Simulation summary

In2Ga3NAs4 (space group R3m), +2% equibiaxial strain in (0001) by PBEsol → lowest optical phonon at the zone centre (negative if imaginary) 35.04 cm⁻¹
NiAs-type niobium(II) sulfide, +1.5% equibiaxial strain in (10-10) by PBEsol → lowest optical phonon at the zone centre (negative if imaginary) 139.5 cm⁻¹
TaCo2 (space group Cmmm) by PET-OMat-S (machine-learned potential) → lowest optical phonon at the zone centre (negative if imaginary) 91.34 cm⁻¹
CaAg2SiS4 (space group I-42m) by PET-OMAD-S (machine-learned potential) → lowest optical phonon at the zone centre (negative if imaginary) 36.04 cm⁻¹
CaAuF5 (space group P-1), -0.5% equibiaxial strain in (001) by PBEsol → lowest optical phonon at the zone centre (negative if imaginary) 59.65 cm⁻¹, mean electronic relative permittivity 2.327, long-wavelength refractive index (mean over directions) 1.525
Ti6CN5 (space group R32) by PBEsol → lowest optical phonon at the zone centre (negative if imaginary) 171.7 cm⁻¹
SrCaBr2 (space group R-3m), under uniaxial strain of +3% in the [1-100] direction by PET-OMat-S (machine-learned potential) → lowest optical phonon at the zone centre (negative if imaginary) 31.19 cm⁻¹
fluorite-type magnesium difluoride by PBEsol → lowest optical phonon at the zone centre (negative if imaginary) 258.0 cm⁻¹
In3Al2P4Sb (space group R3m) by PET-OMat-S (machine-learned potential) → lowest optical phonon at the zone centre (negative if imaginary) 29.30 cm⁻¹
Sr3V2O8 (strontium orthovanadate) (space group R-3m), -3.6% equibiaxial strain in (0001) by PBEsol (remark: doubtful: two programs disagree under PBEsol) → lowest optical phonon at the zone centre (negative if imaginary) -27.10 cm⁻¹
Rb2PbCl6 (space group P-3m1), on the lattice of Cs2PbCl6 by HSE06 → lowest optical phonon at the zone centre (negative if imaginary) -27.20 cm⁻¹
Au5Sn (space group R32) by PBEsol → lowest optical phonon at the zone centre (negative if imaginary) 41.68 cm⁻¹
Hf3Se (space group Cmcm) by SevenNet-0 (machine-learned potential) (remark: doubtful: it relaxed to a cell whose proportions differ from the given one's by over 8%) → lowest optical phonon at the zone centre (negative if imaginary) 47.79 cm⁻¹
Zn4SSe2Te (space group I-42m) by Stillinger-Weber (force field) → lowest optical phonon at the zone centre (negative if imaginary) 110.2 cm⁻¹
BaCaS2 (space group R-3m) by PBEsol → lowest optical phonon at the zone centre (negative if imaginary) 107.0 cm⁻¹
Hf2Mn (space group I4/mmm) by PET-OMat-S (machine-learned potential) → lowest optical phonon at the zone centre (negative if imaginary) 82.87 cm⁻¹
AuGaSe2O8 (space group C2/m) by r2SCAN+D4 → lowest optical phonon at the zone centre (negative if imaginary) -68.82 cm⁻¹, mean electronic relative permittivity 3.318, long-wavelength refractive index (mean over directions) 1.821
L12 CoPt3, +3% biaxial strain in (001), no Poisson relaxation by PBEsol → lowest optical phonon at the zone centre (negative if imaginary) 96.39 cm⁻¹
KGaSi (space group P63/mmc) by PBEsol → lowest optical phonon at the zone centre (negative if imaginary) 50.19 cm⁻¹
Ba3Lu4O9 (space group R32) by r2SCAN → lowest optical phonon at the zone centre (negative if imaginary) 24.45 cm⁻¹, mean electronic relative permittivity 4.023, long-wavelength refractive index (mean over directions) 2.006, birefringence (extraordinary less ordinary index) 0.043
HfNb3CN3 (space group Pm-3m) by PET-OMAD-S (machine-learned potential) → lowest optical phonon at the zone centre (negative if imaginary) -118.9 cm⁻¹
Co2Fe3 (space group C2/m) by r2SCAN → lowest optical phonon at the zone centre (negative if imaginary) 171.4 cm⁻¹
AcLuTe3 (space group Cmcm) by r2SCAN → lowest optical phonon at the zone centre (negative if imaginary) 42.28 cm⁻¹
VMoPt4 (space group Pmmm), cell parameters taken from NbMoPt4 by r2SCAN → lowest optical phonon at the zone centre (negative if imaginary) 64.35 cm⁻¹